Li2PtH4 (lithium platinum hydride) in I4/mmm | SevenNet-0 (machine-learned potential) (remark: doubtful: it relaxed to a cell whose proportions differ from the given one's by over 8%) | formation enthalpy: -0.41 eV per atom